{"formula": "CaAg2SnS4", "sg": "I-42m", "case": "neutral Ag-site vacancy, 32-atom cell", "xc": "SG4", "calculated largest energy gap near the Fermi level [eV]": 1.151, "calculated energy separation between the highest filled and lowest empty states [eV]": 0.000}
{"formula": "B19 TiPt", "sg": "Pmma", "case": "(110) surface, 8.2 Å film", "xc": "PBEsol", "electronic density of states near the Fermi level (within about 0.2 eV) [states/eV per atom]": 0.909}